Relaxed structures from a DFT study of these cases:
- a 2-atom Ti cluster on bare wurtzite ZnO(10-10)
- a single Ti adatom on bare wurtzite ZnO(10-10)
- a 3-atom Ti cluster on bare wurtzite ZnO(10-10)

They can include metastable forms and reference structures, such as a clean host or a free molecule. Learned potentials proposed many of the starting structures, and made any amorphous part.

A slab (O64TiZn64), relaxed in r2SCAN+rVV10 with the first 64 atoms held:
129
Lattice="12.9027 0 0 0 10.3924 0 0 0 27.8" pbc="T T F"
O 1.607 1.972 2
O 4.833 1.972 2
O 8.059 1.972 2
O 11.284 1.972 2
O 1.607 7.168 2
O 4.833 7.168 2
O 8.059 7.168 2
O 11.284 7.168 2
Zn 1.607 0.163 2.344
Zn 4.833 0.163 2.344
Zn 8.059 0.163 2.344
Zn 11.284 0.163 2.344
Zn 1.607 5.359 2.344
Zn 4.833 5.359 2.344
Zn 8.059 5.359 2.344
Zn 11.284 5.359 2.344
Zn 3.22 2.578 2.815
Zn 6.446 2.578 2.815
Zn 9.671 2.578 2.815
Zn 12.897 2.578 2.815
Zn 3.22 7.774 2.815
Zn 6.446 7.774 2.815
Zn 9.671 7.774 2.815
Zn 12.897 7.774 2.815
O 3.22 4.541 2.964
O 6.446 4.541 2.964
O 9.671 4.541 2.964
O 12.897 4.541 2.964
O 3.22 9.737 2.964
O 6.446 9.737 2.964
O 9.671 9.737 2.964
O 12.897 9.737 2.964
O 3.22 1.941 4.765
O 6.446 1.941 4.765
O 9.671 1.941 4.765
O 12.897 1.941 4.765
O 3.22 7.137 4.765
O 6.446 7.137 4.765
O 9.671 7.137 4.765
O 12.897 7.137 4.765
Zn 3.22 5.179 4.878
Zn 6.446 5.179 4.878
Zn 9.671 5.179 4.878
Zn 12.897 5.179 4.878
Zn 3.22 10.376 4.878
Zn 6.446 10.376 4.878
Zn 9.671 10.376 4.878
Zn 12.897 10.376 4.878
Zn 1.607 2.556 5.675
Zn 4.833 2.556 5.675
Zn 8.059 2.556 5.675
Zn 11.284 2.556 5.675
Zn 1.607 7.752 5.675
Zn 4.833 7.752 5.675
Zn 8.059 7.752 5.675
Zn 11.284 7.752 5.675
O 1.607 4.53 5.758
O 4.833 4.53 5.758
O 8.059 4.53 5.758
O 11.284 4.53 5.758
O 1.607 9.726 5.758
O 4.833 9.726 5.758
O 8.059 9.726 5.758
O 11.284 9.726 5.758
O 1.61 1.939 7.594
O 4.85 1.947 7.601
O 8.054 1.927 7.566
O 11.264 1.935 7.584
Zn 1.586 5.179 7.621
Zn 4.847 5.18 7.618
Zn 8.071 5.155 7.627
Zn 11.278 5.151 7.63
O 8.068 7.135 7.57
O 11.282 7.131 7.568
O 1.601 7.169 7.585
O 4.835 7.171 7.584
Zn 1.538 10.374 7.589
Zn 4.905 10.385 7.585
Zn 8.081 10.356 7.618
Zn 11.258 10.356 7.627
Zn 12.871 2.602 8.447
Zn 3.228 2.665 8.362
Zn 3.217 7.744 8.442
Zn 6.493 2.621 8.486
Zn 9.64 2.594 8.489
Zn 6.472 7.759 8.454
Zn 9.678 7.752 8.464
Zn 12.87 7.773 8.46
O 3.218 4.586 8.563
O 6.442 4.576 8.561
O 9.674 4.553 8.566
O 12.901 4.557 8.573
O 6.454 9.732 8.582
O 9.66 9.724 8.604
O 12.892 9.744 8.583
O 3.226 9.82 8.654
Ti 3.223 0.036 10.415
Zn 6.51 0.035 10.415
O 0.007 1.947 10.393
O 3.224 1.899 10.43
O 6.463 1.969 10.394
O 9.624 1.96 10.389
O 9.685 7.125 10.394
O 3.221 7.228 10.393
O 6.478 7.171 10.404
O 12.859 7.18 10.407
Zn 9.697 0.013 10.47
Zn 12.82 0.003 10.462
Zn 9.665 5.131 10.506
Zn 3.221 5.23 10.478
Zn 6.483 5.168 10.49
Zn 12.865 5.196 10.499
Zn 11.25 2.749 11.006
Zn 4.9 2.842 10.997
Zn 1.56 2.851 10.997
Zn 1.565 7.874 11.046
Zn 4.874 7.881 11.036
Zn 8.104 7.896 11.06
Zn 11.247 7.967 11.068
O 1.724 9.802 11.189
O 4.734 9.809 11.188
O 1.617 4.648 11.332
O 4.822 4.639 11.326
O 8.056 4.567 11.346
Zn 8.07 2.705 11.446
O 11.29 4.562 11.352
O 8.035 9.745 11.448
O 11.278 9.794 11.402
Zn 8.104 0.763 12.913

A slab (O64TiZn64), relaxed in PBEsol with the first 64 atoms held:
129
Lattice="12.9027 0 0 0 10.3924 0 0 0 27.8" pbc="T T F"
O 1.607 1.972 2
O 4.833 1.972 2
O 8.059 1.972 2
O 11.284 1.972 2
O 1.607 7.168 2
O 4.833 7.168 2
O 8.059 7.168 2
O 11.284 7.168 2
Zn 1.607 0.163 2.344
Zn 4.833 0.163 2.344
Zn 8.059 0.163 2.344
Zn 11.284 0.163 2.344
Zn 1.607 5.359 2.344
Zn 4.833 5.359 2.344
Zn 8.059 5.359 2.344
Zn 11.284 5.359 2.344
Zn 3.22 2.578 2.815
Zn 6.446 2.578 2.815
Zn 9.671 2.578 2.815
Zn 12.897 2.578 2.815
Zn 3.22 7.774 2.815
Zn 6.446 7.774 2.815
Zn 9.671 7.774 2.815
Zn 12.897 7.774 2.815
O 3.22 4.541 2.964
O 6.446 4.541 2.964
O 9.671 4.541 2.964
O 12.897 4.541 2.964
O 3.22 9.737 2.964
O 6.446 9.737 2.964
O 9.671 9.737 2.964
O 12.897 9.737 2.964
O 3.22 1.941 4.765
O 6.446 1.941 4.765
O 9.671 1.941 4.765
O 12.897 1.941 4.765
O 3.22 7.137 4.765
O 6.446 7.137 4.765
O 9.671 7.137 4.765
O 12.897 7.137 4.765
Zn 3.22 5.179 4.878
Zn 6.446 5.179 4.878
Zn 9.671 5.179 4.878
Zn 12.897 5.179 4.878
Zn 3.22 10.376 4.878
Zn 6.446 10.376 4.878
Zn 9.671 10.376 4.878
Zn 12.897 10.376 4.878
Zn 1.607 2.556 5.675
Zn 4.833 2.556 5.675
Zn 8.059 2.556 5.675
Zn 11.284 2.556 5.675
Zn 1.607 7.752 5.675
Zn 4.833 7.752 5.675
Zn 8.059 7.752 5.675
Zn 11.284 7.752 5.675
O 1.607 4.53 5.758
O 4.833 4.53 5.758
O 8.059 4.53 5.758
O 11.284 4.53 5.758
O 1.607 9.726 5.758
O 4.833 9.726 5.758
O 8.059 9.726 5.758
O 11.284 9.726 5.758
O 1.609 1.937 7.6
O 4.849 1.944 7.606
O 8.055 1.928 7.573
O 11.266 1.933 7.588
Zn 11.277 5.146 7.634
Zn 1.586 5.174 7.625
Zn 4.848 5.175 7.622
Zn 8.072 5.151 7.631
O 8.069 7.132 7.575
O 11.279 7.128 7.573
O 1.6 7.165 7.59
O 4.837 7.167 7.59
Zn 1.537 10.372 7.593
Zn 4.906 10.381 7.59
Zn 8.082 10.355 7.623
Zn 11.258 10.355 7.631
Zn 3.227 2.663 8.366
Zn 3.217 7.741 8.446
Zn 6.491 2.618 8.491
Zn 9.643 2.592 8.496
Zn 12.87 2.602 8.454
Zn 6.475 7.758 8.459
Zn 9.677 7.753 8.471
Zn 12.867 7.77 8.463
O 3.219 4.584 8.575
O 6.444 4.575 8.575
O 9.673 4.551 8.581
O 12.9 4.558 8.587
O 6.454 9.731 8.596
O 9.661 9.726 8.618
O 12.892 9.74 8.594
O 3.225 9.816 8.667
Ti 3.222 0.039 10.424
Zn 6.51 0.035 10.432
O 0.006 1.942 10.407
O 6.463 1.968 10.407
O 9.629 1.959 10.402
O 9.686 7.116 10.409
O 3.221 7.213 10.409
O 6.481 7.158 10.42
O 12.856 7.171 10.422
Zn 9.698 0.012 10.492
Zn 12.818 0.001 10.472
O 3.223 1.899 10.454
Zn 9.666 5.124 10.525
Zn 3.221 5.217 10.496
Zn 6.484 5.157 10.508
Zn 12.867 5.188 10.518
Zn 4.9 2.85 10.988
Zn 11.252 2.764 11
Zn 1.556 2.859 10.988
Zn 1.564 7.898 11.006
Zn 4.876 7.902 10.997
Zn 8.107 7.909 11.049
Zn 11.245 7.983 11.054
O 1.726 9.81 11.208
O 4.729 9.813 11.206
Zn 8.072 2.71 11.442
O 1.618 4.646 11.363
O 4.822 4.639 11.357
O 8.057 4.573 11.38
O 11.29 4.568 11.384
O 11.282 9.799 11.431
O 8.032 9.746 11.469
Zn 8.099 0.788 12.937

A slab (O64TiZn64), relaxed in rev-vdW-DF2 with the first 64 atoms held:
129
Lattice="12.9027 0 0 0 10.3924 0 0 0 27.8" pbc="T T F"
O 1.607 1.972 2
O 4.833 1.972 2
O 8.059 1.972 2
O 11.284 1.972 2
O 1.607 7.168 2
O 4.833 7.168 2
O 8.059 7.168 2
O 11.284 7.168 2
Zn 1.607 0.163 2.344
Zn 4.833 0.163 2.344
Zn 8.059 0.163 2.344
Zn 11.284 0.163 2.344
Zn 1.607 5.359 2.344
Zn 4.833 5.359 2.344
Zn 8.059 5.359 2.344
Zn 11.284 5.359 2.344
Zn 3.22 2.578 2.815
Zn 6.446 2.578 2.815
Zn 9.671 2.578 2.815
Zn 12.897 2.578 2.815
Zn 3.22 7.774 2.815
Zn 6.446 7.774 2.815
Zn 9.671 7.774 2.815
Zn 12.897 7.774 2.815
O 3.22 4.541 2.964
O 6.446 4.541 2.964
O 9.671 4.541 2.964
O 12.897 4.541 2.964
O 3.22 9.737 2.964
O 6.446 9.737 2.964
O 9.671 9.737 2.964
O 12.897 9.737 2.964
O 3.22 1.941 4.765
O 6.446 1.941 4.765
O 9.671 1.941 4.765
O 12.897 1.941 4.765
O 3.22 7.137 4.765
O 6.446 7.137 4.765
O 9.671 7.137 4.765
O 12.897 7.137 4.765
Zn 3.22 5.179 4.878
Zn 6.446 5.179 4.878
Zn 9.671 5.179 4.878
Zn 12.897 5.179 4.878
Zn 3.22 10.376 4.878
Zn 6.446 10.376 4.878
Zn 9.671 10.376 4.878
Zn 12.897 10.376 4.878
Zn 1.607 2.556 5.675
Zn 4.833 2.556 5.675
Zn 8.059 2.556 5.675
Zn 11.284 2.556 5.675
Zn 1.607 7.752 5.675
Zn 4.833 7.752 5.675
Zn 8.059 7.752 5.675
Zn 11.284 7.752 5.675
O 1.607 4.53 5.758
O 4.833 4.53 5.758
O 8.059 4.53 5.758
O 11.284 4.53 5.758
O 1.607 9.726 5.758
O 4.833 9.726 5.758
O 8.059 9.726 5.758
O 11.284 9.726 5.758
O 1.609 1.931 7.615
O 4.849 1.939 7.623
O 8.055 1.928 7.594
O 11.267 1.934 7.609
Zn 4.848 5.166 7.648
O 8.066 7.133 7.595
O 11.282 7.13 7.594
O 1.603 7.168 7.608
O 4.832 7.169 7.608
Zn 8.083 10.343 7.648
Zn 1.54 10.355 7.622
Zn 4.901 10.365 7.618
Zn 8.072 5.142 7.657
Zn 11.278 5.138 7.661
Zn 1.587 5.167 7.652
Zn 11.26 10.344 7.657
Zn 3.226 2.641 8.43
Zn 12.874 2.584 8.518
Zn 3.217 7.717 8.523
Zn 6.469 7.739 8.527
Zn 9.677 7.736 8.535
Zn 12.873 7.749 8.535
Zn 6.489 2.595 8.557
Zn 9.644 2.571 8.561
O 9.674 4.545 8.635
O 3.219 4.575 8.627
O 6.443 4.566 8.627
O 12.901 4.554 8.64
O 6.454 9.727 8.639
O 12.892 9.735 8.643
O 9.663 9.722 8.666
O 3.225 9.808 8.728
Ti 3.223 0.004 10.505
O 0.008 1.926 10.477
O 3.223 1.872 10.517
O 6.469 1.949 10.487
O 9.624 1.944 10.484
O 9.685 7.112 10.483
O 3.22 7.197 10.481
O 6.472 7.15 10.49
O 12.865 7.163 10.497
Zn 6.517 10.39 10.502
Zn 12.818 10.36 10.546
Zn 6.481 5.137 10.577
Zn 9.668 5.108 10.597
Zn 3.22 5.188 10.57
Zn 12.869 5.167 10.593
Zn 9.692 10.373 10.567
Zn 11.253 2.724 11.149
Zn 4.901 2.803 11.149
Zn 1.556 2.809 11.168
Zn 1.573 7.828 11.227
Zn 4.867 7.835 11.208
Zn 8.098 7.861 11.214
Zn 11.251 7.936 11.22
O 1.726 9.779 11.305
O 4.732 9.785 11.302
O 1.618 4.624 11.476
O 4.823 4.616 11.466
O 8.057 4.565 11.486
O 11.291 4.551 11.492
O 11.28 9.781 11.535
Zn 8.073 2.689 11.562
O 8.033 9.73 11.572
Zn 8.091 0.768 13.13

A slab (O64Ti2Zn64), relaxed in r2SCAN+rVV10 with the first 64 atoms held:
130
Lattice="12.9027 0 0 0 10.3924 0 0 0 27.8" pbc="T T F"
O 1.607 1.972 2
O 4.833 1.972 2
O 8.059 1.972 2
O 11.284 1.972 2
O 1.607 7.168 2
O 4.833 7.168 2
O 8.059 7.168 2
O 11.284 7.168 2
Zn 1.607 0.163 2.344
Zn 4.833 0.163 2.344
Zn 8.059 0.163 2.344
Zn 11.284 0.163 2.344
Zn 1.607 5.359 2.344
Zn 4.833 5.359 2.344
Zn 8.059 5.359 2.344
Zn 11.284 5.359 2.344
Zn 3.22 2.578 2.815
Zn 6.446 2.578 2.815
Zn 9.671 2.578 2.815
Zn 12.897 2.578 2.815
Zn 3.22 7.774 2.815
Zn 6.446 7.774 2.815
Zn 9.671 7.774 2.815
Zn 12.897 7.774 2.815
O 3.22 4.541 2.964
O 6.446 4.541 2.964
O 9.671 4.541 2.964
O 12.897 4.541 2.964
O 3.22 9.737 2.964
O 6.446 9.737 2.964
O 9.671 9.737 2.964
O 12.897 9.737 2.964
O 3.22 1.941 4.765
O 6.446 1.941 4.765
O 9.671 1.941 4.765
O 12.897 1.941 4.765
O 3.22 7.137 4.765
O 6.446 7.137 4.765
O 9.671 7.137 4.765
O 12.897 7.137 4.765
Zn 3.22 5.179 4.878
Zn 6.446 5.179 4.878
Zn 9.671 5.179 4.878
Zn 12.897 5.179 4.878
Zn 3.22 10.376 4.878
Zn 6.446 10.376 4.878
Zn 9.671 10.376 4.878
Zn 12.897 10.376 4.878
Zn 1.607 2.556 5.675
Zn 4.833 2.556 5.675
Zn 8.059 2.556 5.675
Zn 11.284 2.556 5.675
Zn 1.607 7.752 5.675
Zn 4.833 7.752 5.675
Zn 8.059 7.752 5.675
Zn 11.284 7.752 5.675
O 1.607 4.53 5.758
O 4.833 4.53 5.758
O 8.059 4.53 5.758
O 11.284 4.53 5.758
O 1.607 9.726 5.758
O 4.833 9.726 5.758
O 8.059 9.726 5.758
O 11.284 9.726 5.758
O 8.082 7.123 7.55
Zn 1.526 0.009 7.576
Zn 4.84 0.005 7.556
Zn 8.144 0.01 7.577
O 4.836 1.945 7.596
O 11.283 1.932 7.588
O 1.62 1.962 7.596
O 8.044 1.963 7.596
Zn 8.079 5.145 7.623
Zn 1.587 5.155 7.616
Zn 4.834 5.178 7.609
Zn 11.276 5.168 7.634
O 1.582 7.133 7.557
O 11.282 7.144 7.595
O 4.833 7.174 7.594
Zn 11.284 10.343 7.624
Zn 3.176 7.758 8.415
Zn 6.497 7.751 8.422
Zn 3.241 2.604 8.476
Zn 6.428 2.597 8.493
Zn 9.679 2.588 8.473
Zn 12.885 2.591 8.464
Zn 9.658 7.768 8.503
Zn 12.897 7.769 8.499
O 0.001 4.555 8.61
O 3.224 4.555 8.604
O 6.433 4.552 8.607
O 9.665 4.551 8.621
O 0.004 9.746 8.59
O 9.667 9.749 8.588
O 3.217 9.808 8.614
O 6.457 9.799 8.605
O 3.132 1.719 10.338
O 6.555 1.686 10.337
O 3.086 7.326 10.312
O 6.58 7.345 10.318
O 9.656 1.939 10.428
O -0.001 1.951 10.423
Zn 3.208 5.281 10.406
Zn 6.466 5.312 10.402
O 0.015 7.187 10.424
O 9.644 7.189 10.405
Ti 3.206 10.309 10.413
Ti 6.485 10.274 10.414
Zn 9.685 5.228 10.516
Zn 12.857 5.216 10.486
Zn 9.725 10.362 10.482
Zn 12.835 10.378 10.472
Zn 1.639 2.728 10.993
Zn 8.018 2.741 10.997
Zn 11.272 2.777 11.036
Zn 4.834 7.506 11.091
Zn 11.269 7.927 11.05
O 4.832 9.652 11.11
O 7.975 9.726 11.218
O 1.705 9.766 11.222
O 1.658 4.551 11.419
O 8.002 4.562 11.393
O 11.284 4.597 11.395
O 11.29 9.762 11.397
O 4.813 5.481 11.477
Zn 1.557 7.822 11.46
Zn 8.127 7.757 11.575
Zn 1.803 5.913 12.903
Zn 7.657 5.915 13.024
Zn 5.351 5.024 13.344

A slab (O64Ti2Zn64), relaxed in PBEsol with the first 64 atoms held:
130
Lattice="12.9027 0 0 0 10.3924 0 0 0 27.8" pbc="T T F"
O 1.607 1.972 2
O 4.833 1.972 2
O 8.059 1.972 2
O 11.284 1.972 2
O 1.607 7.168 2
O 4.833 7.168 2
O 8.059 7.168 2
O 11.284 7.168 2
Zn 1.607 0.163 2.344
Zn 4.833 0.163 2.344
Zn 8.059 0.163 2.344
Zn 11.284 0.163 2.344
Zn 1.607 5.359 2.344
Zn 4.833 5.359 2.344
Zn 8.059 5.359 2.344
Zn 11.284 5.359 2.344
Zn 3.22 2.578 2.815
Zn 6.446 2.578 2.815
Zn 9.671 2.578 2.815
Zn 12.897 2.578 2.815
Zn 3.22 7.774 2.815
Zn 6.446 7.774 2.815
Zn 9.671 7.774 2.815
Zn 12.897 7.774 2.815
O 3.22 4.541 2.964
O 6.446 4.541 2.964
O 9.671 4.541 2.964
O 12.897 4.541 2.964
O 3.22 9.737 2.964
O 6.446 9.737 2.964
O 9.671 9.737 2.964
O 12.897 9.737 2.964
O 3.22 1.941 4.765
O 6.446 1.941 4.765
O 9.671 1.941 4.765
O 12.897 1.941 4.765
O 3.22 7.137 4.765
O 6.446 7.137 4.765
O 9.671 7.137 4.765
O 12.897 7.137 4.765
Zn 3.22 5.179 4.878
Zn 6.446 5.179 4.878
Zn 9.671 5.179 4.878
Zn 12.897 5.179 4.878
Zn 3.22 10.376 4.878
Zn 6.446 10.376 4.878
Zn 9.671 10.376 4.878
Zn 12.897 10.376 4.878
Zn 1.607 2.556 5.675
Zn 4.833 2.556 5.675
Zn 8.059 2.556 5.675
Zn 11.284 2.556 5.675
Zn 1.607 7.752 5.675
Zn 4.833 7.752 5.675
Zn 8.059 7.752 5.675
Zn 11.284 7.752 5.675
O 1.607 4.53 5.758
O 4.833 4.53 5.758
O 8.059 4.53 5.758
O 11.284 4.53 5.758
O 1.607 9.726 5.758
O 4.833 9.726 5.758
O 8.059 9.726 5.758
O 11.284 9.726 5.758
Zn 1.509 0.004 7.582
Zn 4.831 0.009 7.558
Zn 8.155 0.005 7.581
O 4.832 1.948 7.602
O 11.284 1.931 7.597
O 1.608 1.958 7.597
O 8.057 1.959 7.597
Zn 1.57 5.146 7.623
Zn 8.094 5.149 7.622
Zn 4.831 5.173 7.608
O 1.566 7.126 7.556
O 8.097 7.128 7.556
O 11.284 7.14 7.608
O 4.832 7.169 7.587
Zn 11.284 10.339 7.633
Zn 11.285 5.161 7.653
Zn 3.167 7.764 8.392
Zn 6.496 7.766 8.392
Zn 3.228 2.587 8.487
Zn 6.436 2.589 8.485
Zn 9.684 2.595 8.486
Zn 12.884 2.593 8.489
Zn 9.67 7.755 8.535
Zn 12.898 7.755 8.537
O 3.222 4.54 8.588
O 6.443 4.542 8.587
O 9.668 9.738 8.607
O 12.899 9.737 8.608
O 3.209 9.807 8.607
O 6.455 9.809 8.607
O 0.002 4.557 8.655
O 9.663 4.559 8.652
O 3.103 1.699 10.344
O 6.558 1.702 10.345
O 3.084 7.333 10.281
O 6.58 7.334 10.28
O 9.651 1.941 10.448
Zn 3.194 5.291 10.377
Zn 6.469 5.292 10.376
Ti 3.187 10.291 10.413
Ti 6.476 10.294 10.412
O 0.014 1.94 10.451
O 0.022 7.18 10.469
O 9.642 7.18 10.466
Zn 9.719 10.365 10.497
Zn 12.848 10.364 10.501
Zn 9.681 5.213 10.568
Zn 12.887 5.213 10.572
Zn 1.645 2.768 10.998
Zn 8.02 2.769 10.994
Zn 11.284 2.776 11.03
Zn 4.832 7.514 11.045
Zn 11.283 7.946 11.061
O 4.832 9.664 11.101
O 1.705 9.728 11.235
O 7.958 9.732 11.233
O 11.283 4.585 11.429
O 4.832 5.483 11.413
O 11.282 9.777 11.423
O 1.697 4.576 11.461
O 7.968 4.577 11.457
Zn 1.585 7.762 11.524
Zn 8.08 7.765 11.52
Zn 2.305 5.951 13
Zn 7.367 5.951 12.995
Zn 4.837 5.428 13.449

A slab (O64Ti2Zn64), relaxed in rev-vdW-DF2 with the first 64 atoms held:
130
Lattice="12.9027 0 0 0 10.3924 0 0 0 27.8" pbc="T T F"
O 1.607 1.972 2
O 4.833 1.972 2
O 8.059 1.972 2
O 11.284 1.972 2
O 1.607 7.168 2
O 4.833 7.168 2
O 8.059 7.168 2
O 11.284 7.168 2
Zn 1.607 0.163 2.344
Zn 4.833 0.163 2.344
Zn 8.059 0.163 2.344
Zn 11.284 0.163 2.344
Zn 1.607 5.359 2.344
Zn 4.833 5.359 2.344
Zn 8.059 5.359 2.344
Zn 11.284 5.359 2.344
Zn 3.22 2.578 2.815
Zn 6.446 2.578 2.815
Zn 9.671 2.578 2.815
Zn 12.897 2.578 2.815
Zn 3.22 7.774 2.815
Zn 6.446 7.774 2.815
Zn 9.671 7.774 2.815
Zn 12.897 7.774 2.815
O 3.22 4.541 2.964
O 6.446 4.541 2.964
O 9.671 4.541 2.964
O 12.897 4.541 2.964
O 3.22 9.737 2.964
O 6.446 9.737 2.964
O 9.671 9.737 2.964
O 12.897 9.737 2.964
O 3.22 1.941 4.765
O 6.446 1.941 4.765
O 9.671 1.941 4.765
O 12.897 1.941 4.765
O 3.22 7.137 4.765
O 6.446 7.137 4.765
O 9.671 7.137 4.765
O 12.897 7.137 4.765
Zn 3.22 5.179 4.878
Zn 6.446 5.179 4.878
Zn 9.671 5.179 4.878
Zn 12.897 5.179 4.878
Zn 3.22 10.376 4.878
Zn 6.446 10.376 4.878
Zn 9.671 10.376 4.878
Zn 12.897 10.376 4.878
Zn 1.607 2.556 5.675
Zn 4.833 2.556 5.675
Zn 8.059 2.556 5.675
Zn 11.284 2.556 5.675
Zn 1.607 7.752 5.675
Zn 4.833 7.752 5.675
Zn 8.059 7.752 5.675
Zn 11.284 7.752 5.675
O 1.607 4.53 5.758
O 4.833 4.53 5.758
O 8.059 4.53 5.758
O 11.284 4.53 5.758
O 1.607 9.726 5.758
O 4.833 9.726 5.758
O 8.059 9.726 5.758
O 11.284 9.726 5.758
O 4.834 1.94 7.618
O 11.281 1.932 7.614
O 1.621 1.957 7.621
O 8.044 1.958 7.62
Zn 1.593 5.142 7.648
Zn 4.832 5.168 7.639
O 1.586 7.134 7.584
O 8.078 7.127 7.577
O 11.28 7.143 7.62
O 4.833 7.176 7.619
Zn 1.53 10.383 7.609
Zn 4.838 10.378 7.588
Zn 8.141 10.384 7.609
Zn 8.076 5.136 7.653
Zn 11.276 5.154 7.663
Zn 11.283 10.332 7.653
Zn 3.239 2.591 8.537
Zn 6.428 2.586 8.549
Zn 9.678 2.572 8.544
Zn 12.885 2.573 8.534
Zn 3.179 7.73 8.497
Zn 6.494 7.726 8.501
Zn 9.658 7.747 8.573
Zn 12.896 7.749 8.563
O 9.663 4.549 8.68
O 0.004 4.551 8.668
O 3.229 4.554 8.679
O 6.431 4.552 8.675
O 0.004 9.741 8.652
O 9.666 9.742 8.652
O 3.22 9.798 8.692
O 6.453 9.793 8.681
O 3.148 1.717 10.425
O 6.531 1.69 10.421
O 3.093 7.296 10.409
O 6.579 7.323 10.412
O 0.001 1.94 10.512
O 9.651 1.932 10.518
Zn 3.23 5.23 10.528
Zn 6.451 5.267 10.511
O 0.016 7.171 10.508
O 9.634 7.174 10.5
Ti 3.211 10.303 10.498
Ti 6.474 10.273 10.497
Zn 9.679 5.197 10.603
Zn 12.866 5.184 10.571
Zn 9.728 10.346 10.566
Zn 12.83 10.357 10.555
Zn 1.645 2.7 11.148
Zn 8.005 2.713 11.15
Zn 11.272 2.755 11.191
Zn 4.837 7.48 11.231
Zn 11.267 7.903 11.184
O 4.831 9.656 11.223
O 7.961 9.734 11.333
O 1.714 9.762 11.335
O 8 4.549 11.529
O 11.286 4.594 11.521
O 11.289 9.753 11.527
O 1.658 4.539 11.551
O 4.824 5.452 11.641
Zn 1.56 7.804 11.56
Zn 8.117 7.754 11.682
Zn 1.754 5.923 13.107
Zn 7.666 5.941 13.214
Zn 5.357 4.913 13.567

A slab (O64Ti3Zn64), relaxed in r2SCAN+rVV10 with the first 64 atoms held:
131
Lattice="12.9027 0 0 0 10.3924 0 0 0 27.8" pbc="T T F"
O 1.607 1.972 2
O 4.833 1.972 2
O 8.059 1.972 2
O 11.284 1.972 2
O 1.607 7.168 2
O 4.833 7.168 2
O 8.059 7.168 2
O 11.284 7.168 2
Zn 1.607 0.163 2.344
Zn 4.833 0.163 2.344
Zn 8.059 0.163 2.344
Zn 11.284 0.163 2.344
Zn 1.607 5.359 2.344
Zn 4.833 5.359 2.344
Zn 8.059 5.359 2.344
Zn 11.284 5.359 2.344
Zn 3.22 2.578 2.815
Zn 6.446 2.578 2.815
Zn 9.671 2.578 2.815
Zn 12.897 2.578 2.815
Zn 3.22 7.774 2.815
Zn 6.446 7.774 2.815
Zn 9.671 7.774 2.815
Zn 12.897 7.774 2.815
O 3.22 4.541 2.964
O 6.446 4.541 2.964
O 9.671 4.541 2.964
O 12.897 4.541 2.964
O 3.22 9.737 2.964
O 6.446 9.737 2.964
O 9.671 9.737 2.964
O 12.897 9.737 2.964
O 3.22 1.941 4.765
O 6.446 1.941 4.765
O 9.671 1.941 4.765
O 12.897 1.941 4.765
O 3.22 7.137 4.765
O 6.446 7.137 4.765
O 9.671 7.137 4.765
O 12.897 7.137 4.765
Zn 3.22 5.179 4.878
Zn 6.446 5.179 4.878
Zn 9.671 5.179 4.878
Zn 12.897 5.179 4.878
Zn 3.22 10.376 4.878
Zn 6.446 10.376 4.878
Zn 9.671 10.376 4.878
Zn 12.897 10.376 4.878
Zn 1.607 2.556 5.675
Zn 4.833 2.556 5.675
Zn 8.059 2.556 5.675
Zn 11.284 2.556 5.675
Zn 1.607 7.752 5.675
Zn 4.833 7.752 5.675
Zn 8.059 7.752 5.675
Zn 11.284 7.752 5.675
O 1.607 4.53 5.758
O 4.833 4.53 5.758
O 8.059 4.53 5.758
O 11.284 4.53 5.758
O 1.607 9.726 5.758
O 4.833 9.726 5.758
O 8.059 9.726 5.758
O 11.284 9.726 5.758
Zn 1.586 0.01 7.563
Zn 4.818 0.009 7.558
O 1.605 1.949 7.589
O 4.804 1.946 7.575
O 11.303 1.94 7.589
O 8.065 1.951 7.588
Zn 1.585 5.154 7.616
Zn 4.835 5.168 7.606
Zn 8.086 5.165 7.608
Zn 11.276 5.184 7.638
O 1.577 7.145 7.565
O 8.085 7.144 7.566
O 4.84 7.156 7.567
Zn 8.134 10.387 7.578
Zn 11.248 10.369 7.592
O 11.281 7.178 7.656
Zn 6.412 2.583 8.444
Zn 6.471 7.738 8.447
Zn 0.019 2.639 8.476
Zn 9.687 2.601 8.466
O 3.221 4.548 8.544
O 6.457 4.528 8.543
Zn 3.204 7.694 8.457
Zn 3.21 2.601 8.554
O 9.662 4.566 8.626
O 12.892 4.583 8.625
Zn 0.024 7.667 8.587
Zn 9.628 7.751 8.582
O 3.204 9.739 8.561
O 9.683 9.736 8.584
O 6.455 9.794 8.573
O 12.901 9.756 8.652
O 3.247 1.578 10.203
O 6.567 1.726 10.282
O 12.712 1.749 10.306
Zn 6.453 5.257 10.337
O 3.136 7.289 10.329
O 6.52 7.269 10.313
O 9.683 1.927 10.432
Zn 3.163 5.165 10.392
Ti 3.218 10.282 10.371
Ti 6.472 10.316 10.375
Ti 12.863 10.362 10.423
Zn 9.651 5.258 10.509
O 0.094 7.229 10.55
Zn 9.66 10.359 10.452
Zn 0.052 5.181 10.565
O 9.534 7.239 10.57
Zn 8.033 2.709 10.983
Zn 11.292 2.842 10.992
Zn 11.265 7.752 11.065
O 4.866 9.718 11.061
O 1.56 9.786 11.138
O 11.367 9.71 11.217
O 7.962 9.752 11.192
Zn 4.825 7.442 11.268
O 8.013 4.532 11.398
O 1.64 4.618 11.416
O 11.27 4.642 11.352
O 4.837 5.208 11.365
Zn 1.711 7.676 11.688
Zn 7.916 7.761 11.713
Zn 2.36 5.059 13.082
Zn 7.32 5.228 13.118
Zn 4.822 5.111 13.368
Zn 3.41 7.296 13.441
Zn 6.158 7.354 13.446
